We ran r2SCAN on Cs2AuAlI6 (P4/mmm) and found that its lattice constant a is 5.767 Å, its lattice constant c is 11.96 Å, its density is 5.224 g/cm³ and its mean distance to the nearest neighbour is 3.057 Å. We ran r2SCAN on Pb3CdTe4 (Imma) (-1.6% biaxial strain in the (100) plane) and found that its lattice constant a is 6.499 Å, its lattice constant b is 6.388 Å, its lattice constant c is 24.96 Å, its density is 7.975 g/cm³, its mean distance to the nearest neighbour is 3.053 Å and its shortest distance from Pb to its first shell of neighbours is 3.103 Å. When zinc metavanadate (ZnV2O6) (#5) (+1% uniaxial strain parallel to [001]) is calculated with PBEsol, the lattice constant a is 9.816 Å, the lattice constant b is 3.595 Å, the lattice constant c is 6.800 Å, the density is 3.666 g/cm³, the mean distance to the nearest neighbour is 1.737 Å and the shortest distance from V to its first shell of neighbours is 1.658 Å. As measured, unstrained ZnV2O6 (C2) has a density of 4350 kg/m³. We ran PBE on Pb4SnS5 (#139) (pressure: 2 GPa) and found that its lattice constant a is 4.179 Å, its lattice constant c is 29.54 Å, its density is 7.129 g/cm³, its mean distance to the nearest neighbour is 2.927 Å, its shortest distance from Pb to its first shell of neighbours is 2.932 Å and its longest distance from Pb to its first shell of neighbours is 3.011 Å. We ran PBE on MgCd2ZnS4 (#47) (pressure: 6 GPa) and found that its lattice constant a is 3.704 Å, its lattice constant b is 5.235 Å, its lattice constant c is 7.398 Å, its density is 5.126 g/cm³, its mean distance to the nearest neighbour is 2.602 Å and its shortest distance from S to its first shell of neighbours is 2.584 Å. We ran PBE+U on InCo7O12 (Im-3) and found that its lattice constant a is 7.154 Å. When NbZrV2Si4 (#25) is calculated with PBEsol, the lattice constant a is 3.542 Å, the lattice constant b is 7.171 Å, the lattice constant c is 4.673 Å, the density is 5.573 g/cm³ and the mean distance to the nearest neighbour is 2.513 Å. We ran LDA on hafnium titanate (HfTiO4) (#119) (+0.8% biaxial strain parallel to (001)) and found that its lattice constant a is 3.881 Å, its lattice constant c is 9.847 Å, its density is 6.502 g/cm³, its mean distance to the nearest neighbour is 1.965 Å, its shortest distance from O to its first shell of neighbours is 1.947 Å and its longest distance from O to its first shell of neighbours is 2.113 Å. As measured, unstrained HfTiO4 (Pbcn) has a density of 7.21 g/cm³.